{"compound": "GaN", "system": "vacancy–manganese defect pair (V_Ga–Mn_Ga), charge 0, spin 5/2, about Cs symmetry, nucleus: N with 1 Mn at 1.72 Å and 2 Ga at 1.95 Å, 1.72 Å from the atom with the most spin", "method": "HSE06", "remark": "may be spin-contaminated", "¹⁴N A-tensor eigenvalue of smallest magnitude [MHz]": -0.84, "intermediate-magnitude principal value of the ¹⁴N hyperfine tensor [MHz]": -5.25, "A(¹⁴N) principal value (largest in magnitude) [MHz]": -9.94, "core-polarization contribution to the ¹⁴N isotropic hyperfine coupling constant [MHz]": 3.76}
{"compound": "wurtzite ZnO co-doped with Na (8.33% of cation sites) and B (8.33% of cation sites)", "system": "zero stress, one Zn40Na4B4O48 special quasirandom structure (SQS), single-domain", "method": "HSE06", "remark": "the same calculation in r2SCAN+rVV10 missed its lab check", "piezoelectric modulus d33 [pm/V]": 13.8, "piezoelectric modulus d31 [pm/V]": -6.2, "piezoelectric modulus d15 [pm/V]": -9.6, "effective d33,f of a film clamped by its substrate, along c [pm/V]": 7.72}
{"compound": "pristine α-Al2O3(1-102)", "system": "etch step *Al + *OH + HCl(g) → *Al-Cl + H2O(g) (HCl turning OH into H2O; once the site has reacted with 1 HCl), 1.22 nm² surface cell", "method": "rev-vdW-DF2//r²SCAN+rVV10", "remark": "not checked against measurements; a higher saddle may lie on the way; the saddle covers only a later part of the step", "activation energy Ea with respect to the adsorbed reactant state [eV]": 0.69, "transition-state energy relative to the separated reactants [eV]": 0.15}
{"compound": "bare Ru(0001)", "system": "C atom (bonded to H, O and 2 C; C-O 1.43 Å, C-C 1.51 to 1.52 Å; one of 3 alike) of intact adsorbed Hf(OiPr)4, coverage 0.63 per nm²", "method": "r²SCAN+rVV10", "length of the C–H bond [Å]": 1.10, "Δz above the uppermost heavy atom of the adsorbate-free surface [Å]": 3.2}
{"compound": "bixbyite In2O3", "space_group": "Ia-3", "system": "Mg on In's site next to Ti on In's site, charge +1, spin 1/2, on the In site with 6 O at a mean 2.18 Å and the In site with 6 O at a mean 2.19 Å, about C1 symmetry, nucleus: Ti with 6 O at 1.93 to 2.06 Å, part of the defect, 1.93 Å from the atom with the most spin", "method": "r²SCAN on HSE06 geometries", "remark": "transition-metal guests' couplings missed their lab check; a lower, rearranged state exists; the orbital term is left out, and may be large; in a test radical the isotropic part was over 25% off the all-electron value", "axial component of the ⁴⁷Ti hyperfine tensor, (A∥ − a_iso)/2 [MHz]": -0.12}
{"compound": "adsorbate-free β-phase Ga2O3(010)", "system": "ordered monolayer of the sulfonic acid C4H10O3S (R-SO3H → RSO3* + H*, R = butyl, H* on a surface anion), 4.37 molecules/nm², 3 per cell", "method": "BEEF-vdW on rev-vdW-DF2 geometries", "remark": "this kind of calculation missed its lab check; such changes were mostly too negative", "ΔΦ (vacuum level shift, no band bending) [eV]": -1.07}
{"compound": "CHOH on Rh(211) in the presence of preadsorbed acac (1.7 ligands/nm²)", "system": "1.78 nm² cell, acac: acetylacetonate", "method": "optB88-vdW//rev-vdW-DF2", "remark": "the same calculation in rev-vdW-DF2 missed its lab check on clean surfaces", "formation energy referenced to gas-phase CH4, H2O and H2 [eV]": 0.69}
{"compound": "Ir atom dissolved interstitially in amorphous SiOCN with 11% H content", "system": "charge state +3, EF at midgap, averaged over the lowest-energy site of each cell", "method": "r²SCAN", "remark": "not checked against measurements; the glass is a bond-switching model; charge or spin leaves the guest in some cells", "solution energy relative to bulk Ir [eV]": 9.41, "solution energy relative to a free Ir atom [eV]": 2.30}
{"compound": "InGaZnO4 quenched into the amorphous state at 3 K ps⁻¹", "system": "Zn atom (bonded to 4 O; 2.66 Å from the defect) at an O vacancy (charge +2; the missing O was bonded to 1 In, 1 Ga and 1 Zn; nearest metals In at 2.1 Å, Ga at 2.4 Å, Zn at 2.7 Å, Ga at 3.6 Å and Ga at 3.7 Å)", "method": "LAK on r²SCAN geometries", "remark": "such values missed their lab check; a learned potential made the glass; includes a lasting rearrangement of the glass", "⁶⁷Zn NMR quadrupolar coupling parameter C_Q [MHz]": 37.5}
{"compound": "a-In-Ga-O (cation ratio In:Ga = 1:2)", "system": "O atom (bonded to 1 In and 2 Ga; 3.85 Å from the defect) at an O vacancy (charge +2; the missing O was bonded to 1 In and 2 Ga; nearest metals Ga at 2.1 Å, Ga at 2.2 Å, In at 2.9 Å, In at 3.3 Å and Ga at 3.4 Å)", "method": "LAK on r²SCAN geometries", "remark": "such values missed their lab check; a learned potential made the glass", "¹⁷O quadrupole coupling C_Q (eQV_zz/h) [MHz]": 5.15}
{"compound": "pristine TiN(100)", "system": "ordered monolayer of the phosphonic acid C12H24F3O3P (R-PO(OH)2 → RPO3H* + ½ H2, R = 12,12,12-trifluorododecyl), 3.2 molecules/nm², 2 per cell", "method": "optB88-vdW on rev-vdW-DF2 geometries", "remark": "not checked against measurements; noisy by about 0.05 eV", "work function of the bare surface [eV]": 3.19}
{"compound": "V_O–Al complex (2 Al in place of 2 Hf adjacent to the vacancy) near the HfO2/In2O3 interface (both amorphous)", "system": "depth in a-HfO2 = 2.0 Å, relative to interface 1", "method": "HSE06", "remark": "one site in one model; the defect moves or rebonds away from this site", "spin-only total magnetic moment of the supercell, charge state +2 [μ_B]": 0.00}
{"compound": "argutite (GeO2)", "system": "technetium atom occupying a germanium lattice site, total magnetization (μB): 2 for q = +1, 3 for q = 0", "method": "HSE06", "remark": "such values missed their lab check", "photoluminescence linewidth at 0 K for recombination of a conduction-band electron with the defect in charge state +1 [eV]": 0.63}
{"compound": "Ni_P in free-standing monolayer phosphorene", "method": "dielectric-dependent range-separated hybrid r²SCAN", "remark": "depends on the cell's size; such values missed their lab check", "charge-state transition level (+/0) referenced to the VBM [eV]": 0.00, "charge-state transition level (+/0) under the CBM [eV]": 2.16, "defect level ε(+1/0) with respect to the vacuum level [eV]": -5.76}
{"compound": "cubic Y2O3", "system": "hafnium–fluorine defect pair (Hf_Y–F_O), charge -1, spin 1/2, on the Y site with 6 O at a mean 2.28 Å, about C1 symmetry, nucleus: Hf with 5 O at 2.05 to 2.43 Å, part of the defect, 3.96 Å from the atom with the most spin", "method": "HSE06", "remark": "hardly checked against measurements for such a metal; the isotropic part lacks core polarization", "isotropic hyperfine coupling constant of ¹⁷⁷Hf [MHz]": 0.55, "dipolar ¹⁷⁷Hf hyperfine coupling constant T (A∥ = a_iso + 2T) [MHz]": 0.18}
{"compound": "AlN", "system": "lithium–gallium defect pair (Li_Al–Ga_Al), charge -1, spin 1/2, about Cs symmetry, nucleus: N with 2 Al at 1.88 Å, 1 Ga at 1.93 Å and 1 Li at 2.36 Å, with the most spin", "method": "HSE06", "¹⁴N isotropic hyperfine coupling constant [MHz]": 24.8, "axial part b of the ¹⁴N hyperfine interaction (A∥ = a_iso + 2b) [MHz]": 35.2, "¹⁴N nuclear quadrupole coupling constant [MHz]": 5.04, "EFG asymmetry (Vxx − Vyy)/Vzz": 0.26, "spin-up minus spin-down electron count in the atom's Voronoi cell [electrons]": 0.750, "s-projected spin magnetization within the atom's PAW sphere [electrons]": 0.018}
{"compound": "a-In-Ga-O (cation ratio In:Ga = 2:1)", "system": "O atom (bonded to 3 In and 1 Ga; 2.63 Å from the defect) at interstitial H (charge -1; as H on metal; nearest metals Ga at 1.7 Å, In at 2.2 Å, In at 2.8 Å, Ga at 2.9 Å and Ga at 3.1 Å)", "method": "r²SCAN", "remark": "not checked against measurements; a learned potential made the glass; the structure isn't a minimum in HSE06; usually not the lowest form at this charge; without the cell's charged background, about 0.2 eV higher per unit of positive charge; with the core hole its sign may differ", "O 1s binding energy shift in the initial-state approximation, relative to the O mean in the pristine film [eV]": -0.22, "O 1s binding energy shift in the initial-state approximation, relative to the same atom without the defect [eV]": -0.10}
{"compound": "amorphous phase of In-Ga-Zn-O with 2:3:1 cation stoichiometry", "system": "In atom (with a share of the trapped electrons; neighbours O at 2.08, 2.22, 2.25 and 2.56 Å; nearest metal Ga at 2.68 Å; 5.34 Å from the defect) at interstitial H (charge -1; as a hydroxyl; nearest metals Ga at 2.6 Å, Ga at 2.6 Å, Ga at 2.8 Å, Ga at 3.4 Å and Zn at 3.4 Å)", "method": "HSE06 on r²SCAN geometries", "remark": "such values missed their lab check, which had only other elements; a learned potential made the glass; it may ionize in a larger cell; metals trap two of the electrons, and in HSE06 such forms are almost never as stable as charge +1", "quadrupole coupling constant C_Q of ¹¹⁵In [MHz]": -358, "electric-field-gradient (EFG) asymmetry η": 0.59}
{"compound": "perovskite SrZrO3 supercell of 8 formula units with 1 Zr replaced by W and 1 Sr removed", "system": "lowest-energy config. found, stress = 0, SG P1, pseudocubic a ≤ b ≤ c, single domain, 0 K, const. strain", "method": "LDA", "remark": "the same calculation in r2SCAN+rVV10 missed its lab check; the cell is polar, so this may be a frozen ferroelectric's response", "mean static relative permittivity": 37.8, "static dielectric constant ε0 in the a direction": 43.9, "static relative permittivity along the b axis": 37.8, "static dielectric constant along c": 31.6}
{"compound": "amorphous phase of In-Ga-Zn-O with 2:1:2 cation stoichiometry", "system": "O atom (bonded to 2 In and 2 Zn; 3.98 Å from the defect) at an O vacancy holding one H (charge +1; as H on metal; the missing O was bonded to 2 In and 1 Ga; nearest metals In at 2.0 Å, Ga at 2.0 Å, In at 2.1 Å, Ga at 3.2 Å and Zn at 3.6 Å)", "method": "r²SCAN", "remark": "such values missed their lab check; a learned potential made the glass; includes a lasting rearrangement of the glass", "¹⁷O quadrupole coupling C_Q (eQV_zz/h) [MHz]": 2.97, "electric-field-gradient (EFG) asymmetry η": 0.45}
{"compound": "gas-phase reaction Hf(N(CH3)2)4 + C6H5OH → Hf(OC6H5)(N(CH3)2)3 + HN(CH3)2", "system": "second reactant: a molecular model of a phenolic hydroxyl; surface modeled: an oxidised carbon mask, or a resist", "method": "ωB97X-D3(BJ)", "R_Hf–N (reacting bond in reactant 1) [Å]": 2.05, "Mayer's bond order for the reacting hafnium-nitrogen bond in the first-listed reactant": 1.04, "atomic charge of Hf in the first reactant from Hirshfeld population analysis [e]": 0.70, "H–O interatomic distance for the bond undergoing reaction in the second reactant [Å]": 0.96, "MBO of the reacting H–O bond in reactant 2": 0.96}
{"compound": "Sb2Te3", "system": "recoiling Te atom, tetradymite structure, bonded to 3 Sb, 140-atom cell at 0 K, at r2SCAN+rVV10's lattice, kicked along [0.93 -1 0.07 0.06], 19° from pointing at a bonded neighbour, on a line that passes 1.0 Å from the Sb atom 2.8 Å ahead", "method": "r²SCAN molecular dynamics", "maximum displacement of the primary knock-on atom after a recoil of 6.91 eV [Å]": 1.38, "maximum displacement of the primary knock-on atom after a recoil of 9.95 eV [Å]": 1.91, "maximum displacement of the primary knock-on atom after a recoil of 14.3 eV [Å]": 2.99, "maximum displacement of the primary knock-on atom after a recoil of 17.2 eV [Å]": 3.39, "maximum displacement of the primary knock-on atom after a recoil of 18.8 eV [Å]": 4.49, "maximum displacement of the primary knock-on atom after a recoil of 20.6 eV [Å]": 5.40}
{"compound": "shorted SrNbO3(001)/PbTiO3(001)/SrNbO3(001) MFM stack (tetragonal P4mm ferroelectric, NbO2 electrode termination)", "system": "17 cation planes thick, ending in PbO, cubic perovskite SrNbO3 strained to fit the film, started as one domain", "method": "r²SCAN+rVV10", "remark": "not checked against measurements", "second in-plane principal strain ε2 of the electrode lattice-matched to the film (tension positive) [%]": -3.7, "major principal strain imposed on the electrode to fit the film (positive in tension) [%]": -3.7}
{"compound": "cubic Dy2O3", "system": "niobium atom occupying a dysprosium lattice site, Wyckoff 8a site, 6-fold coordinated by O, mean neighbour distance 2.28 Å", "method": "r²SCAN", "net atomic charge of Nb from Bader analysis, defect charge state +2 [e]": 2.87, "net atomic charge of Nb from Bader analysis, defect charge state +1 [e]": 2.48, "net atomic charge of Nb from Bader analysis, defect charge state 0 [e]": 2.03, "net atomic charge of Nb from Bader analysis, defect charge state -1 [e]": 1.54}
{"compound": "cluster of 2 Sb atoms on Al(111)", "system": "lowest total energy among the structures sampled, no cluster-surface reaction", "method": "r²SCAN+rVV10", "remark": "this method missed its lab check", "energy gain per atom on clustering of isolated adatoms (positive if clustering is favourable) [eV]": -0.16, "energy to remove one atom from the cluster as an isolated adatom [eV]": -0.32, "energy released per atom on forming the adsorbed cluster from free gas-phase atoms (positive if exothermic) [eV]": 3.10}
{"compound": "Bi on W's site in amorphous Ni55W45", "system": "mean over sites", "method": "r²SCAN", "remark": "not checked against measurements; a learned potential made the glass; only 1 site gave a value", "substitution energy with bulk Bi and bulk W as reference states [eV]": 2.11}
{"compound": "substitutional beryllium on an titanium site in a-TiSi", "system": "avg. over sites", "method": "RPBE on r²SCAN geometries", "remark": "not checked against measurements; a learned potential made the glass; some hops end in hardly any well; sites were chosen for an easy hop of the host's atom", "hopping barrier to a neighbouring vacant Ti site [eV]": 0.24}
{"compound": "single adatom of Sb at a step of type A (square microfacet) on Cu(111)", "method": "RPBE", "remark": "the same calculation in r2SCAN+rVV10 missed its lab check on barriers", "Ea for hopping on the upper terrace [eV]": 0.048, "barrier to adatom hopping along the ascending step edge, on the lower terrace side [eV]": 0.322, "interlayer hopping barrier Ea, upper step edge → lower terrace [eV]": 0.596, "step-edge (Ehrlich–Schwoebel) barrier for interlayer hopping, descent saddle minus terrace saddle [eV]": 0.424, "step-down diffusion barrier via atomic exchange, relative to the upper-edge site [eV]": 0.113, "ESB for descent by exchange (descent transition state relative to terrace transition state) [eV]": -0.059}
{"compound": "an O vacancy with added NH near the interface of amorphous Al2O3 on monolayer MoS2", "system": "1.5 Å into the amorphous Al2O3 from interface 1", "method": "HSE06+D3(BJ)", "remark": "one site in one model; this method missed its lab check", "isotropic hyperfine coupling constant A_iso of the 14N nucleus with the most spin density, charge state +1 [MHz]": 25.8}
{"compound": "H-terminated Ge(001)-(2×1)", "system": "reaction Cl(g) + H* → HCl(g) (abstraction by a radical) at a surface Sn atom next to Ge, 2.56 nm² surface cell", "method": "RPBE//r²SCAN+rVV10", "remark": "r2SCAN+rVV10 missed its lab check on barriers; no saddle was found", "overall energy barrier including desorption (largest rise from any state to a later one) [eV]": 0.00}
{"compound": "3C-SiC", "space_group": "F-43m", "system": "interstitial Si, 3C polytype, charge 0, C2v symmetry, local vibrational mode: the 3rd highest of 4, mostly of atoms other than the defect's Si, in a phonon gap", "method": "r²SCAN", "remark": "its lab check passed, but had no case like this", "harmonic wavenumber [cm-1]": 683}
{"compound": "gaseous InMe2(nPr)", "system": "name: dimethyl(propyl)indium", "method": "binary-encounter-Bethe (BEB) theory on G0W0 levels//ωB97X-D3(BJ)", "remark": "not checked against measurements", "electron kinetic energy at the ionisation cross-section peak (E_peak) [eV]": 72}